Crystal & Space group & Method & Result & experiment \\
\hline
CaNi$_{4}$Al & Cmmm, orthorhombic & DFT (PBEsol) & density 6.07 g/cm³; density of states at the Fermi level 0.69 per eV per atom & - \\
ζ-divanadium pentoxide & - & DFT (r2SCAN) & density 3.46 g/cm³; energy relative to competing phases 35 meV atom⁻¹; cohesive energy 5.81 eV/atom & V2O5 (Pmmn): cohesive energy 5.68 eV per atom (atomization enthalpy at 298 K, from measured heats, thermochemical cycle); V2O5 (orthorhombic, Pmmn): density 3.36 g/cm³ \\
CuW$_{6}$N$_{9}$ & P$\bar{6}$2m, hexagonal & DFT (r2SCAN) & density 11.17 g/cm³; energy relative to competing phases 266 meV atom⁻¹; cohesive energy 6.19 eV/atom; density of states at the Fermi level 0.38 per eV per atom & - \\
Ca$_{15}$RuO$_{16}$ & Im$\bar{3}$m, cubic & DFT (r2SCAN) & density 3.71 g/cm³; energy relative to competing phases 48 meV atom⁻¹; cohesive energy 5.62 eV/atom & - \\
Na2ZnH2Te & Pnma & r²SCAN+rVV10 & density 3.48 g/cm³; energy relative to competing phases 34 meV atom⁻¹; cohesive energy 2.37 eV/atom & - \\
MgCrZr$_{2}$N$_{4}$ & I$\bar{4}$m2, tetragonal & DFT (r2SCAN) & density 5.94 g/cm³; energy relative to competing phases 62 meV atom⁻¹; cohesive energy 5.93 eV/atom; density of states at the Fermi level 0.17 per eV per atom & - \\
ZrZnPb & P6$_{3}$/mmc, hexagonal & DFT (r2SCAN) & density 9.67 g/cm³; energy relative to competing phases 274 meV atom⁻¹; cohesive energy 3.36 eV/atom; density of states at the Fermi level 0.96 per eV per atom & - \\
Pr$_{2}$Ti$_{3}$O$_{9}$ & Imma, orthorhombic & DFT (r2SCAN) & density 5.46 g/cm³; energy relative to competing phases 33 meV atom⁻¹ & - \\
La2Ni2O5 & C2/c & r²SCAN+U & density 6.89 g/cm³; energy relative to competing phases 92 meV atom⁻¹ & - \\
NiIrSi$_{4}$ & Aea2, orthorhombic & DFT (r2SCAN) & density 7.34 g/cm³; energy relative to competing phases 55 meV atom⁻¹; cohesive energy 5.50 eV/atom; density of states at the Fermi level 0.15 per eV per atom & - \\
Cs$_{3}$BSe$_{3}$ & R$\bar{3}$c, rhombohedral & DFT (r2SCAN) & density 3.66 g/cm³; energy relative to competing phases 40 meV atom⁻¹; cohesive energy 3.35 eV/atom & - \\
Sr$_{7}$NiSn$_{8}$O$_{24}$ & Pm, monoclinic & r²SCANh & density 6.35 g/cm³; energy relative to competing phases 51 meV atom⁻¹ & - \\